Relaxed structures from a DFT study of interstitial H in amorphous In-Mg oxide (In:Mg = 5:1)

They can include metastable forms and reference structures, such as a clean host or a free molecule. Learned potentials proposed many of the starting structures, and made any amorphous part.

A periodic cell (HIn50Mg10O85, charge +1), relaxed in r2SCAN:
146
Lattice="12.3218 0 0 0 12.3218 0 0 0 12.3218" pbc="T T T"
In 3.219 2.972 0.049
In 12.284 9.895 0.009
O 1.743 7.799 0.147
Mg 6.869 3.675 0.223
In 3.708 7.28 0.198
O 3.553 5.116 0.255
O 3.817 10.059 0.306
O 10.168 4.154 0.939
O 5.563 7.922 0.981
O 7.386 10.22 1.017
O 5.443 0.357 1.073
O 0.406 11.582 1.176
O 9.027 7.391 1.283
In 7.62 12.251 1.383
O 7.455 2.22 1.451
O 12.105 5.987 1.545
In 7.165 6.568 1.507
In 9.32 9.438 1.481
In 0.028 3.912 1.622
O 11.5 8.924 1.87
In 3.953 11.4 1.89
In 11.183 0.495 1.968
O 5.891 4.835 2.022
O 9.507 11.573 2.047
O 3.817 2.744 2.143
In 1.158 7.544 2.124
Mg 10.178 6.041 2.168
In 9.039 3.133 2.408
In 3.773 4.92 2.431
O 3.331 6.983 2.381
O 2.475 0.239 2.593
In 5.675 1.916 2.666
O 0.126 2.065 2.657
O 1.799 4.289 2.962
In 4.817 8.338 3.041
O 1.797 9.391 2.998
O 8.43 4.96 3.089
Mg 1.145 11.231 3.112
O 6.856 0.278 3.345
O 9.806 1.504 3.409
O 4.989 10.362 3.353
In 2.164 2.113 3.501
O 6.582 7.247 3.49
O 11.15 4.355 3.793
O 9.211 9.6 3.805
In 11.176 8.562 3.949
O 9.877 6.974 4.029
O 11.675 11.918 4.022
In 6.446 5.053 4.074
O 0.712 7.127 4.187
In 9.481 11.676 4.298
O 6.198 2.943 4.411
In 0.683 5.046 4.585
In 11.19 2.349 4.737
O 4.316 4.942 4.717
In 8.064 8.042 4.793
In 6.283 11.292 4.798
O 3.573 1.593 5.003
In 9.54 5.187 5.034
O 3.965 8.219 4.96
In 1.822 8.931 5.063
O 0.858 2.927 5.211
O 1.908 11.069 5.177
O 9.231 3.197 5.544
O 7.946 0.14 5.727
O 7.514 5.877 5.703
O 12.054 9.246 5.651
O 6.694 9.423 5.742
In 3.386 6.47 5.837
In 7.466 2.204 5.926
Mg 4.418 3.139 5.856
In 12.29 11.374 6.022
O 10.195 11.15 6.343
In 3.015 0.089 6.35
O 1.624 5.563 6.423
Mg 4.676 9.409 6.358
O 4.886 11.444 6.385
O 9.107 8.176 6.633
O 10.738 5.249 6.83
O 11.156 1.871 6.892
O 6.023 3.321 7.069
O 2.545 8.482 7.073
O 1.075 0.445 7.188
In 0.85 2.529 7.288
Mg 10.678 9.279 7.268
O 3.011 2.893 7.494
In 6.426 5.382 7.513
In 9.072 12.281 7.645
Mg 0.082 5.943 7.705
O 4.33 6.068 7.665
In 9.983 3.34 7.8
In 7.467 9.151 7.839
In 9.364 6.521 7.949
O 8.337 1.873 7.987
O 12.247 10.393 8.064
O 8.41 4.622 8.246
O 5.3 9.306 8.204
O 11.45 7.581 8.29
In 2.633 4.818 8.434
O 7.235 7.143 8.36
O 0.56 4.198 8.545
O 7.467 11.208 8.546
In 5.387 11.544 8.55
O 3.328 12.11 8.632
In 1.065 8.761 8.688
In 3.953 7.84 8.95
O 9.404 9.473 8.932
In 0.025 12.167 9.111
In 6.933 2.986 9.162
O 1.888 6.662 9.241
O 5.502 1.39 9.339
In 3.243 1.773 9.368
O 10.192 12.314 9.503
O 6.08 4.85 9.582
O 0.896 1.645 9.768
O 10.565 3.224 9.939
O 2.746 9.244 9.856
O 3.124 3.738 10.184
O 9.308 6.502 10.158
In 10.387 8.248 10.303
Mg 0.201 3.509 10.396
In 7.033 6.777 10.426
In 8.563 10.702 10.486
O 4.794 6.949 10.696
O 0.024 8.555 10.698
O 7.271 8.905 10.704
O 5.259 11.229 10.676
In 3.089 11.033 10.782
In 9.587 1.507 10.885
Mg 4.655 4.825 10.882
O 0.938 11.321 10.876
O 8.091 3.005 11.011
Mg 0.949 6.839 10.984
In 9.569 4.678 11.223
O 11.92 5.381 11.248
In 5.696 0.893 11.388
O 7.905 0.164 11.49
O 3.108 0.911 11.474
O 5.261 2.955 11.775
O 10.108 9.839 11.78
In 0.869 0.848 11.974
O 7.504 5.481 12.039
In 5.879 9.654 12.059
H 11.912 5.612 12.223
O 11.075 1.228 12.298
O 1.097 2.971 12.316

A periodic cell (HIn50Mg10O85, charge +1), relaxed in HSE06:
146
Lattice="12.3218 0 0 0 12.3218 0 0 0 12.3218" pbc="T T T"
In 12.194 9.964 0.002
In 3.238 2.946 0.054
O 1.812 7.704 0.147
Mg 6.905 3.642 0.17
In 3.75 7.181 0.217
O 3.617 5.056 0.279
O 3.826 10.117 0.33
O 10.173 4.163 0.93
O 5.563 7.912 0.992
O 7.388 10.241 0.99
O 5.459 0.373 1.052
O 0.393 11.612 1.168
O 9.002 7.398 1.32
In 7.619 12.259 1.386
O 7.481 2.23 1.45
In 7.162 6.545 1.527
In 9.295 9.44 1.49
In 0.048 3.919 1.608
O 12.11 5.983 1.551
O 11.467 8.945 1.846
In 3.997 11.433 1.918
In 11.183 0.516 1.977
O 5.892 4.84 2.071
In 1.179 7.538 2.104
O 9.498 11.595 2.061
O 3.825 2.723 2.151
Mg 10.182 6.052 2.174
In 9.055 3.154 2.401
O 3.35 6.956 2.398
In 3.786 4.895 2.46
O 2.494 0.216 2.637
In 5.703 1.953 2.644
O 0.138 2.081 2.635
O 1.813 4.282 2.955
O 1.738 9.371 3.014
O 8.438 4.96 3.103
In 4.823 8.314 3.059
Mg 1.141 11.22 3.101
O 6.796 0.274 3.325
O 4.999 10.334 3.35
O 9.83 1.538 3.406
In 2.161 2.101 3.506
O 6.594 7.251 3.505
O 11.156 4.38 3.816
O 9.218 9.607 3.804
In 11.19 8.562 3.917
O 9.879 6.989 4.046
O 11.675 11.91 4.02
In 6.452 5.054 4.104
O 0.702 7.124 4.16
In 9.507 11.669 4.305
O 6.204 2.942 4.409
In 0.701 5.055 4.561
In 11.183 2.396 4.744
O 4.324 4.948 4.745
In 8.08 8.054 4.793
In 6.281 11.293 4.794
O 3.531 1.606 5.045
In 9.54 5.205 5.042
O 3.948 8.205 4.967
In 1.8 8.913 5.068
O 0.861 2.939 5.186
O 1.903 11.043 5.201
O 9.22 3.22 5.54
O 12.028 9.245 5.632
O 7.954 0.145 5.693
O 7.51 5.875 5.721
O 6.708 9.429 5.734
In 7.476 2.21 5.911
Mg 4.413 3.14 5.871
In 3.386 6.466 5.866
In 12.29 11.362 6.016
Mg 4.69 9.402 6.333
In 3.004 0.073 6.351
O 1.612 5.57 6.405
O 10.198 11.173 6.354
O 4.882 11.43 6.37
O 9.091 8.173 6.656
O 11.181 1.955 6.873
O 10.709 5.277 6.852
O 6.036 3.321 7.06
O 2.502 8.446 7.064
O 1.05 0.459 7.172
In 0.873 2.552 7.254
Mg 10.673 9.282 7.267
O 3.008 2.924 7.513
In 6.425 5.373 7.529
In 9.038 12.263 7.648
Mg 0.074 5.948 7.688
O 4.328 6.066 7.684
In 9.977 3.35 7.802
In 7.452 9.132 7.832
O 8.34 1.867 7.96
In 9.344 6.519 7.967
O 12.25 10.395 8.063
O 5.287 9.282 8.181
O 8.41 4.617 8.256
O 11.468 7.596 8.312
O 7.232 7.133 8.383
O 0.574 4.21 8.534
In 2.63 4.829 8.461
O 7.442 11.184 8.536
In 5.358 11.517 8.542
O 3.333 12.147 8.585
In 1.068 8.771 8.687
In 3.945 7.839 8.969
O 9.383 9.468 8.951
In 6.939 2.967 9.143
In 0.025 12.181 9.086
O 5.511 1.38 9.335
O 1.915 6.677 9.26
In 3.248 1.777 9.362
O 10.204 0.022 9.463
O 6.096 4.823 9.586
O 0.888 1.646 9.768
O 2.751 9.29 9.815
O 10.568 3.234 9.937
O 3.139 3.728 10.188
O 9.32 6.51 10.171
In 10.409 8.253 10.285
Mg 0.204 3.515 10.376
In 7.027 6.771 10.44
In 8.508 10.666 10.499
O 4.798 6.922 10.692
O 0.025 8.575 10.748
O 7.221 8.898 10.723
O 5.232 11.217 10.66
In 3.068 11.032 10.824
In 9.6 1.494 10.866
Mg 4.677 4.784 10.879
O 0.918 11.34 10.871
O 8.114 2.991 10.982
Mg 0.952 6.854 10.984
In 9.582 4.675 11.213
O 11.934 5.388 11.244
In 5.707 0.865 11.365
O 7.909 0.151 11.473
O 3.09 0.908 11.458
O 5.278 2.918 11.775
O 10.068 9.833 11.773
In 0.846 0.871 11.943
O 7.499 5.476 12.046
In 5.85 9.652 12.084
H 11.921 5.61 12.213
O 11.062 1.221 12.296
O 1.114 2.975 12.312

A periodic cell (HIn50Mg10O85, charge +1), relaxed in r2SCAN:
146
Lattice="12.3218 0 0 0 12.3218 0 0 0 12.3218" pbc="T T T"
In 3.254 2.959 0.051
O 1.717 7.653 0.137
Mg 6.936 3.67 0.181
In 3.703 7.247 0.171
O 3.582 5.095 0.251
O 3.799 10.055 0.301
H 11.911 6.063 0.616
O 10.161 4.131 1.03
O 5.54 7.928 0.977
O 7.386 10.22 0.995
O 5.429 0.346 1.087
O 0.396 11.589 1.162
O 7.446 2.221 1.449
O 9.028 7.388 1.352
In 7.609 12.249 1.379
In 12.309 3.884 1.498
In 7.138 6.581 1.512
In 9.31 9.437 1.494
O 12.023 6.055 1.6
O 11.555 8.955 1.885
In 3.924 11.384 1.9
In 11.175 0.502 1.957
O 9.505 11.571 2.034
O 5.87 4.856 2.055
In 1.221 7.678 2.127
O 3.81 2.756 2.154
Mg 10.072 5.979 2.284
In 3.753 4.93 2.425
O 3.331 6.996 2.379
In 8.989 3.113 2.474
O 2.452 0.265 2.559
In 5.668 1.92 2.664
O 0.088 2.091 2.653
O 1.735 4.327 2.86
In 4.804 8.355 3.039
O 1.929 9.464 2.995
O 8.41 4.957 3.129
Mg 1.137 11.252 3.105
O 6.876 0.292 3.346
O 9.806 1.483 3.424
O 5.006 10.375 3.35
In 2.145 2.133 3.474
O 6.571 7.271 3.495
O 11.132 4.422 3.804
O 9.21 9.606 3.806
In 11.16 8.56 3.953
O 11.68 11.901 4.007
In 6.416 5.067 4.089
O 9.858 6.98 4.084
O 0.708 7.172 4.122
In 9.484 11.687 4.298
O 6.194 2.946 4.413
In 0.689 5.077 4.537
In 11.201 2.391 4.703
O 4.281 4.943 4.72
In 8.051 8.052 4.808
In 6.292 11.303 4.796
O 3.56 1.598 4.983
O 3.964 8.229 4.968
In 9.515 5.193 5.09
In 1.834 8.957 5.075
O 0.883 2.958 5.163
O 1.906 11.085 5.178
O 9.22 3.191 5.515
O 12.064 9.252 5.64
O 7.947 0.139 5.735
O 7.484 5.893 5.712
Mg 4.417 3.135 5.847
In 3.378 6.481 5.85
O 6.7 9.438 5.752
In 7.46 2.203 5.934
In 12.288 11.385 6.019
In 3.021 0.1 6.343
O 10.2 11.148 6.343
O 1.597 5.586 6.383
Mg 4.695 9.418 6.355
O 4.891 11.453 6.38
O 9.104 8.176 6.65
O 11.18 1.893 6.836
O 10.742 5.245 6.855
O 6.018 3.314 7.072
O 2.539 8.47 7.085
O 1.079 0.456 7.183
In 0.87 2.542 7.234
Mg 10.685 9.279 7.271
O 3.025 2.893 7.482
In 6.423 5.371 7.523
In 9.07 12.266 7.65
Mg 0.096 5.943 7.718
O 4.324 6.062 7.674
In 10.001 3.326 7.798
In 7.468 9.142 7.857
O 8.352 1.866 7.986
In 9.365 6.513 7.965
O 12.264 10.386 8.066
O 8.41 4.609 8.203
O 5.3 9.307 8.203
O 11.447 7.586 8.296
In 2.645 4.811 8.441
O 7.236 7.133 8.375
O 0.588 4.178 8.514
In 5.393 11.554 8.545
O 7.466 11.203 8.553
O 3.333 12.107 8.623
In 1.059 8.741 8.722
In 3.959 7.84 8.948
O 9.407 9.488 8.941
In 0.037 12.174 9.098
In 6.97 2.983 9.179
O 1.84 6.636 9.234
O 5.52 1.388 9.341
In 3.246 1.769 9.358
O 10.207 12.309 9.496
O 6.1 4.836 9.589
O 0.927 1.629 9.782
O 10.605 3.169 9.887
O 2.748 9.225 9.871
O 3.148 3.73 10.182
O 9.32 6.488 10.165
In 10.377 8.249 10.298
Mg 0.224 3.513 10.377
In 7.057 6.753 10.44
In 8.543 10.702 10.499
O 4.799 6.935 10.682
O 0.013 8.514 10.735
O 7.274 8.895 10.705
O 5.265 11.213 10.669
In 3.094 11.024 10.773
In 9.603 1.507 10.873
Mg 4.681 4.811 10.886
O 0.939 11.307 10.866
O 8.171 3.056 11.009
Mg 0.854 6.711 10.986
In 9.774 4.692 11.248
O 11.907 5.248 11.336
In 5.669 0.877 11.393
O 7.906 0.178 11.486
O 3.15 0.895 11.462
O 5.298 2.948 11.78
O 10.092 9.834 11.79
In 0.887 0.835 11.963
O 7.493 5.505 12.069
In 5.866 9.641 12.053
O 11.092 1.256 12.296
O 1.147 2.927 12.315
In 12.239 9.926 12.303

A periodic cell (HIn50Mg10O85, charge +1), relaxed in HSE06:
146
Lattice="12.3218 0 0 0 12.3218 0 0 0 12.3218" pbc="T T T"
O 1.169 2.918 0.001
In 3.277 2.942 0.058
Mg 6.993 3.633 0.106
O 1.759 7.586 0.144
In 3.728 7.164 0.193
O 3.636 5.048 0.285
O 3.8 10.128 0.322
H 11.913 6.053 0.607
O 10.171 4.145 0.997
O 5.507 7.946 1.004
O 7.391 10.251 0.957
O 5.451 0.371 1.067
O 0.385 11.606 1.159
O 7.481 2.24 1.439
O 8.969 7.392 1.365
In 7.615 12.266 1.377
In 0.005 3.885 1.488
In 7.089 6.569 1.542
In 9.284 9.434 1.5
O 12.015 6.048 1.585
O 11.521 8.956 1.864
In 3.969 11.432 1.921
In 11.175 0.514 1.961
O 9.497 11.586 2.046
O 5.84 4.865 2.147
In 1.228 7.677 2.114
O 3.811 2.737 2.165
Mg 10.053 6.001 2.271
O 3.329 6.979 2.399
In 9.019 3.139 2.454
In 3.749 4.913 2.466
O 2.466 0.243 2.606
In 5.704 1.977 2.632
O 0.095 2.099 2.636
O 1.737 4.327 2.852
O 1.869 9.443 3.026
O 8.413 4.956 3.132
In 4.787 8.344 3.067
Mg 1.135 11.243 3.105
O 6.822 0.301 3.322
O 9.822 1.514 3.411
O 5.003 10.363 3.354
In 2.147 2.12 3.482
O 6.565 7.286 3.52
O 11.134 4.433 3.811
O 9.218 9.611 3.8
In 11.166 8.554 3.931
O 11.68 11.903 4.013
In 6.415 5.067 4.136
O 9.85 6.99 4.085
O 0.678 7.17 4.092
In 9.511 11.68 4.301
O 6.193 2.941 4.415
In 0.694 5.086 4.514
In 11.204 2.421 4.693
O 4.28 4.947 4.762
In 8.062 8.064 4.805
In 6.291 11.318 4.786
O 3.515 1.608 5.034
O 3.942 8.22 4.988
O 0.892 2.97 5.131
In 9.519 5.205 5.087
In 1.805 8.939 5.091
O 1.898 11.06 5.212
O 9.215 3.211 5.511
O 12.034 9.249 5.628
O 7.96 0.144 5.699
O 7.487 5.892 5.73
O 6.72 9.454 5.74
In 7.474 2.207 5.914
Mg 4.414 3.134 5.866
In 3.37 6.478 5.886
In 12.286 11.373 6.021
Mg 4.73 9.419 6.322
In 3.014 0.08 6.35
O 1.577 5.595 6.354
O 10.202 11.165 6.354
O 4.896 11.447 6.367
O 9.088 8.172 6.667
O 11.215 1.967 6.8
O 10.726 5.268 6.862
O 6.043 3.315 7.06
O 2.476 8.422 7.083
O 1.059 0.468 7.176
In 0.905 2.566 7.19
Mg 10.676 9.279 7.277
O 3.033 2.924 7.508
In 6.429 5.366 7.538
Mg 0.1 5.941 7.704
O 4.322 6.067 7.696
In 9.043 12.248 7.652
In 10.004 3.329 7.776
In 7.458 9.125 7.85
O 8.362 1.858 7.957
In 9.36 6.509 7.984
O 12.263 10.384 8.07
O 8.426 4.605 8.21
O 5.291 9.284 8.175
O 11.44 7.581 8.323
O 7.247 7.124 8.399
O 0.623 4.181 8.497
In 2.663 4.82 8.486
O 7.45 11.18 8.543
In 5.377 11.533 8.536
O 3.347 12.14 8.588
In 1.05 8.743 8.728
In 3.943 7.846 8.96
O 9.381 9.473 8.969
In 0.047 12.183 9.081
In 6.984 2.969 9.151
O 1.853 6.647 9.248
O 5.541 1.38 9.337
In 3.258 1.775 9.358
O 10.23 0.011 9.451
O 6.11 4.806 9.575
O 0.95 1.618 9.792
O 2.745 9.268 9.832
O 10.647 3.146 9.852
O 3.181 3.723 10.202
O 9.324 6.475 10.21
Mg 0.265 3.5 10.347
In 10.385 8.243 10.296
In 7.041 6.759 10.452
In 8.488 10.664 10.52
O 4.78 6.923 10.677
O 7.218 8.895 10.725
O 5.246 11.201 10.652
In 9.627 1.488 10.845
O 0.006 8.52 10.776
In 3.079 11.028 10.802
Mg 4.74 4.784 10.917
O 0.925 11.32 10.868
O 8.235 3.074 10.969
Mg 0.863 6.72 10.986
In 9.869 4.658 11.191
O 11.951 5.228 11.312
In 5.668 0.852 11.372
O 7.919 0.176 11.464
O 3.154 0.893 11.45
O 5.325 2.912 11.791
O 10.059 9.823 11.789
In 0.874 0.848 11.945
O 7.288 5.524 12.086
In 5.833 9.646 12.08
O 11.086 1.245 12.29
In 12.176 9.97 12.302

A periodic cell (HIn50Mg10O85, charge +1), relaxed in r2SCAN:
146
Lattice="12.3218 0 0 0 12.3218 0 0 0 12.3218" pbc="T T T"
In 3.185 2.992 0.006
In 3.611 7.394 0.052
In 12.234 9.872 0.109
Mg 6.796 3.688 0.205
O 3.468 5.172 0.176
O 1.637 8.023 0.211
O 3.867 10.011 0.312
O 10.213 4.21 0.884
O 5.567 7.871 0.866
O 9.152 7.48 0.968
O 5.437 0.364 1.069
O 7.327 10.209 1.231
O 0.34 11.6 1.248
O 7.423 2.253 1.434
O 12.201 6.09 1.447
In 7.238 6.599 1.407
In 7.587 12.278 1.433
In 0.029 3.96 1.562
In 9.308 9.529 1.665
O 5.886 4.884 1.948
In 3.938 11.4 1.874
In 11.132 0.554 1.956
O 11.479 8.944 1.989
O 3.808 2.797 2.092
Mg 10.245 6.122 2.079
In 1.264 7.673 2.242
O 9.463 11.636 2.174
In 9.017 3.216 2.334
In 3.773 4.99 2.337
O 3.351 7.06 2.261
O 2.466 0.285 2.519
O 0.137 2.101 2.595
In 5.632 1.951 2.663
O 1.798 4.341 2.882
In 4.911 8.375 2.912
O 8.454 5.074 2.96
O 1.836 9.508 3.068
Mg 1.133 11.33 3.164
O 9.788 1.608 3.327
O 5.002 10.394 3.325
O 6.793 0.35 3.385
In 2.18 2.153 3.444
O 6.716 7.332 3.355
O 11.19 4.421 3.712
O 9.886 7.015 3.934
O 9.259 9.617 3.889
In 6.46 5.123 3.98
In 11.231 8.552 4.071
O 11.668 12.077 4.131
O 0.753 7.163 4.226
O 6.24 3.019 4.358
In 9.536 11.688 4.375
In 0.725 5.053 4.541
In 11.212 2.359 4.647
O 4.342 4.979 4.611
In 8.081 8.052 4.835
O 4.107 8.21 4.811
In 6.278 11.294 4.789
O 3.627 1.611 4.93
In 9.58 5.242 4.987
O 0.884 2.911 5.135
In 1.942 9.024 5.118
O 1.921 11.167 5.185
O 9.249 3.251 5.467
O 7.526 5.927 5.617
O 8.005 0.154 5.696
O 12.16 9.28 5.71
In 7.499 2.23 5.842
Mg 4.463 3.175 5.783
In 3.468 6.52 5.783
O 6.742 9.446 5.766
In 12.318 11.372 6.099
O 1.734 5.498 6.325
In 3.066 0.147 6.352
Mg 4.733 9.344 6.365
O 10.244 11.097 6.441
O 4.904 11.438 6.398
O 9.178 8.186 6.655
O 11.145 1.849 6.795
O 10.796 5.257 6.758
O 2.882 8.476 6.944
O 6.056 3.32 7.021
In 0.852 2.48 7.193
O 1.105 0.408 7.266
Mg 10.745 9.237 7.431
O 3.026 2.771 7.453
In 6.493 5.388 7.457
In 9.108 0.018 7.606
Mg 0.221 5.949 7.592
O 4.385 5.984 7.594
In 10.012 3.367 7.714
O 8.349 1.906 7.921
In 7.541 9.137 7.87
In 9.499 6.573 8.044
O 8.456 4.659 8.191
O 11.511 7.477 8.22
O 12.317 10.261 8.23
In 2.663 4.763 8.347
O 7.283 7.13 8.349
O 5.352 9.287 8.258
O 0.572 4.122 8.441
O 7.536 11.207 8.539
In 5.418 11.487 8.559
O 3.347 12.029 8.691
In 3.797 7.833 8.833
O 1.868 6.637 9.003
In 6.92 2.96 9.107
O 9.422 9.294 9.124
In 0.074 12.063 9.179
O 5.517 1.342 9.328
In 0.741 8.525 9.251
In 3.226 1.707 9.366
O 6.058 4.813 9.546
O 10.193 12.289 9.5
O 0.902 1.534 9.84
O 10.545 3.13 9.857
O 2.621 9.134 9.962
O 3.09 3.688 10.121
H 11.726 5.667 10.083
O 9.292 6.391 10.183
Mg 0.218 3.393 10.294
In 6.917 6.689 10.363
In 8.711 10.835 10.404
O 4.711 6.944 10.592
O 5.307 11.167 10.694
Mg 4.574 4.838 10.813
In 3.104 10.958 10.782
In 9.577 1.496 10.881
O 11.856 5.236 10.939
O 7.468 8.734 10.915
O 8.054 2.971 10.984
O 11.841 8.271 11.046
O 0.93 11.212 10.98
In 9.703 8.193 11.073
In 9.539 4.579 11.173
In 5.674 0.879 11.385
O 7.896 0.152 11.524
O 3.115 0.862 11.489
O 5.212 2.958 11.732
Mg 0.315 6.703 11.95
In 0.883 0.808 12.028
O 7.493 5.454 12.006
O 10.025 10.102 11.993
In 5.984 9.658 12.09
O 11.067 1.231 12.281
O 1.075 2.975 12.271

A periodic cell (HIn50Mg10O85, charge +1), relaxed in HSE06:
146
Lattice="12.3218 0 0 0 12.3218 0 0 0 12.3218" pbc="T T T"
In 3.205 2.956 0.016
In 3.655 7.253 0.072
In 12.122 9.961 0.109
Mg 6.826 3.656 0.161
O 3.55 5.095 0.205
O 1.718 7.889 0.187
O 3.879 10.081 0.331
O 10.224 4.211 0.876
O 5.561 7.863 0.869
O 5.458 0.394 1.042
O 9.127 7.49 0.982
O 7.314 10.233 1.205
O 0.343 11.638 1.242
O 7.459 2.263 1.434
In 7.232 6.58 1.418
In 7.588 12.287 1.43
O 12.19 6.089 1.461
In 0.049 3.967 1.556
In 9.268 9.539 1.674
O 11.431 8.979 1.949
In 3.994 11.443 1.892
In 11.142 0.572 1.979
O 5.899 4.871 1.993
O 3.817 2.765 2.108
Mg 10.238 6.135 2.093
In 1.312 7.647 2.214
O 9.455 11.661 2.181
In 9.038 3.236 2.33
O 3.382 7.014 2.282
In 3.797 4.948 2.375
O 2.497 0.256 2.582
In 5.674 1.986 2.639
O 0.149 2.119 2.593
O 1.814 4.335 2.877
In 4.92 8.353 2.921
O 8.473 5.079 2.967
O 1.761 9.472 3.086
Mg 1.139 11.309 3.157
O 9.821 1.644 3.331
O 5.01 10.368 3.317
O 6.74 0.336 3.362
O 6.732 7.334 3.357
In 2.182 2.134 3.462
O 11.203 4.449 3.739
O 9.259 9.623 3.882
In 6.478 5.117 4.005
O 9.894 7.036 3.951
In 11.257 8.562 4.017
O 11.671 12.03 4.114
O 0.746 7.158 4.186
O 6.256 3.012 4.355
In 9.555 11.677 4.376
In 0.751 5.065 4.524
O 4.361 4.967 4.637
In 11.209 2.423 4.658
In 8.095 8.062 4.838
O 4.096 8.186 4.8
In 6.27 11.287 4.782
O 3.577 1.615 4.996
In 9.591 5.269 5.002
O 0.892 2.931 5.12
In 1.919 8.988 5.123
O 1.918 11.12 5.212
O 9.24 3.285 5.461
O 7.526 5.933 5.626
O 8.011 0.165 5.661
O 12.133 9.26 5.697
In 7.515 2.242 5.832
Mg 4.455 3.167 5.812
In 3.489 6.507 5.802
O 6.748 9.445 5.755
In 12.316 11.347 6.086
O 1.727 5.529 6.311
Mg 4.73 9.328 6.343
In 3.053 0.108 6.362
O 10.245 11.123 6.446
O 4.902 11.417 6.381
O 9.153 8.188 6.684
O 11.17 1.934 6.775
O 10.775 5.288 6.783
O 2.896 8.454 6.922
O 6.077 3.322 7.014
O 1.069 0.416 7.243
In 0.877 2.501 7.168
Mg 10.735 9.233 7.432
O 3.022 2.821 7.479
In 6.499 5.383 7.47
In 9.067 0.003 7.595
Mg 0.219 5.97 7.59
O 4.387 5.978 7.611
In 10.015 3.387 7.717
O 8.363 1.905 7.898
In 7.519 9.118 7.873
In 9.493 6.578 8.069
O 8.462 4.661 8.201
O 5.342 9.272 8.24
O 12.297 10.261 8.235
O 11.503 7.486 8.254
O 0.583 4.134 8.43
In 2.654 4.786 8.372
O 7.281 7.118 8.372
O 7.513 11.193 8.524
In 5.391 11.463 8.544
O 3.352 12.076 8.633
In 3.772 7.845 8.836
O 1.862 6.664 8.994
In 6.935 2.945 9.089
O 9.391 9.297 9.148
In 0.067 12.071 9.154
O 5.533 1.337 9.319
In 0.717 8.542 9.286
In 3.241 1.72 9.356
O 6.079 4.785 9.548
O 10.173 12.299 9.483
O 0.879 1.533 9.834
O 10.553 3.143 9.861
O 2.603 9.196 9.903
O 3.094 3.682 10.128
H 11.765 5.673 10.079
O 9.299 6.394 10.209
Mg 0.227 3.403 10.276
In 6.898 6.676 10.374
In 8.695 10.853 10.387
O 4.696 6.908 10.574
O 5.282 11.155 10.671
Mg 4.601 4.78 10.805
In 3.081 10.96 10.827
In 9.595 1.5 10.872
O 11.877 5.247 10.935
O 7.433 8.708 10.932
O 8.08 2.97 10.962
O 0.895 11.227 10.976
In 9.668 8.202 11.086
O 11.828 8.318 11.095
In 9.555 4.579 11.169
In 5.698 0.851 11.354
O 7.895 0.159 11.507
O 3.089 0.855 11.466
O 5.228 2.915 11.729
In 0.854 0.83 11.993
O 7.472 5.449 12.013
Mg 0.276 6.725 11.969
O 9.966 10.116 11.99
In 5.959 9.651 12.093
O 11.052 1.219 12.29
O 1.093 2.973 12.275
